First-principles data

formula; symmetry; functional; result
rhombohedral CsNa3(NO3)4; R32, no. 155; r²SCAN; "main component V_zz of the EFG tensor at Cs -10.3 ×10²¹ V/m²; Cs-site field-gradient asymmetry parameter 0.00; Cs NQCC (absolute value) 0.851 MHz; highest nuclear quadrupole resonance frequency of cesium 0.182 MHz; main component V_zz of the EFG tensor at Na 0.33 ×10²¹ V/m²; Na-site field-gradient asymmetry parameter 0.83"
orthorhombic NiPtCuGa; Pmmm, no. 47; r²SCAN; "main component V_zz of the EFG tensor at Ni -3.60 ×10²¹ V/m²; Ni-site field-gradient asymmetry parameter 0.26; Ni NQCC (absolute value) 14.1 MHz; highest nuclear quadrupole resonance frequency of nickel 7.12 MHz; main component V_zz of the EFG tensor at Cu -3.61 ×10²¹ V/m²; Cu-site field-gradient asymmetry parameter 0.56"
BiGaSe3; P21/m; r²SCAN+rVV10; "main component V_zz of the EFG tensor at Bi 11.6 ×10²¹ V/m²; Bi-site field-gradient asymmetry parameter 0.07; Bi NQCC (absolute value) 119 MHz; highest nuclear quadrupole resonance frequency of bismuth 19.7 MHz; main component V_zz of the EFG tensor at Ga -5.77 ×10²¹ V/m²; Ga-site field-gradient asymmetry parameter 0.31"
monoclinic Rh2SnAs; P21/c, no. 14; r²SCAN; "main component V_zz of the EFG tensor at Sn 11.9 ×10²¹ V/m²; Sn-site field-gradient asymmetry parameter 0.74; main component V_zz of the EFG tensor at As -9.13 ×10²¹ V/m²; As-site field-gradient asymmetry parameter 0.20; As NQCC (absolute value) 68.6 MHz; highest nuclear quadrupole resonance frequency of arsenic 34.5 MHz"
C8H15N3O2S; P-1; r²SCAN+rVV10; "main component V_zz of the EFG tensor at S 22.1 ×10²¹ V/m²; S-site field-gradient asymmetry parameter 0.80; S NQCC (absolute value) 37.1 MHz; highest nuclear quadrupole resonance frequency of sulfur 20.4 MHz"
hexagonal SrPd3Zn2; P6/mmm, no. 191; r²SCAN; "main component V_zz of the EFG tensor at Sr 3.09 ×10²¹ V/m²; Sr-site field-gradient asymmetry parameter 0.00; Sr NQCC (absolute value) 22.8 MHz; highest nuclear quadrupole resonance frequency of strontium 3.79 MHz; main component V_zz of the EFG tensor at Pd -10.9 ×10²¹ V/m²; Pd-site field-gradient asymmetry parameter 0.22"
tetragonal Sc2MoRh9; P4/mmm, no. 123; r²SCAN; "main component V_zz of the EFG tensor at Sc 0.44 ×10²¹ V/m²; Sc-site field-gradient asymmetry parameter 0.00; Sc NQCC (absolute value) 2.33 MHz; highest nuclear quadrupole resonance frequency of scandium 0.499 MHz; main component V_zz of the EFG tensor at Mo -0.48 ×10²¹ V/m²; Mo-site field-gradient asymmetry parameter 0.00"
hexagonal Zr5AlSn3; P63/mcm, no. 193; r²SCAN; "main component V_zz of the EFG tensor at Al 0.67 ×10²¹ V/m²; Al-site field-gradient asymmetry parameter 0.00; Al NQCC (absolute value) 2.36 MHz; highest nuclear quadrupole resonance frequency of aluminum 0.708 MHz; main component V_zz of the EFG tensor at Sn -9.17 ×10²¹ V/m²; Sn-site field-gradient asymmetry parameter 0.52"
RbNCl; P21/c; r²SCAN+rVV10; "main component V_zz of the EFG tensor at Rb 3.55 ×10²¹ V/m²; Rb-site field-gradient asymmetry parameter 0.04; Rb NQCC (absolute value) 11.5 MHz; highest nuclear quadrupole resonance frequency of rubidium 5.74 MHz; main component V_zz of the EFG tensor at N -11.3 ×10²¹ V/m²; N-site field-gradient asymmetry parameter 0.03"
Ba5Y8Zn4O21; I4/m; r²SCAN; "main component V_zz of the EFG tensor at Zn 3.78 ×10²¹ V/m²; Zn-site field-gradient asymmetry parameter 0.29; Zn NQCC (absolute value) 11.1 MHz; highest nuclear quadrupole resonance frequency of zinc 3.29 MHz"
orthorhombic calcium titanium oxide; Cmcm, no. 63; r²SCAN; "main component V_zz of the EFG tensor at Ti -0.31 ×10²¹ V/m²; Ti-site field-gradient asymmetry parameter 0.54; Ti NQCC (absolute value) 1.84 MHz; highest nuclear quadrupole resonance frequency of titanium 0.382 MHz"
Y3CoSi2; Pnma; r²SCAN; "main component V_zz of the EFG tensor at Co 6.01 ×10²¹ V/m²; Co-site field-gradient asymmetry parameter 0.57; Co NQCC (absolute value) 61.1 MHz; highest nuclear quadrupole resonance frequency of cobalt 12.6 MHz"
orthorhombic Sr2Zn5Sn3; Ibam, no. 72; r²SCAN; "main component V_zz of the EFG tensor at Sr 2.18 ×10²¹ V/m²; Sr-site field-gradient asymmetry parameter 0.07; Sr NQCC (absolute value) 16.1 MHz; highest nuclear quadrupole resonance frequency of strontium 2.68 MHz"
tetragonal barium cerium niobate; I4/m, no. 87; r²SCAN+U; "main component V_zz of the EFG tensor at Ba -9.61 ×10²¹ V/m²; Ba-site field-gradient asymmetry parameter 0.00; Ba NQCC (absolute value) 54.9 MHz; highest nuclear quadrupole resonance frequency of barium 27.4 MHz; main component V_zz of the EFG tensor at Nb 0.40 ×10²¹ V/m²; Nb-site field-gradient asymmetry parameter 0.00"
tetragonal Ta4MnFe3; P4/mmm, no. 123; r²SCAN; "main component V_zz of the EFG tensor at Mn -0.19 ×10²¹ V/m²; Mn-site field-gradient asymmetry parameter 0.00; Mn NQCC (absolute value) 1.55 MHz; highest nuclear quadrupole resonance frequency of manganese 0.466 MHz"
rhombohedral LaNb2Co9; R-3m, no. 166; r²SCAN; "main component V_zz of the EFG tensor at La 0.58 ×10²¹ V/m²; La-site field-gradient asymmetry parameter 0.00; La NQCC (absolute value) 2.87 MHz; highest nuclear quadrupole resonance frequency of lanthanum 0.616 MHz; main component V_zz of the EFG tensor at Nb 6.64 ×10²¹ V/m²; Nb-site field-gradient asymmetry parameter 0.00"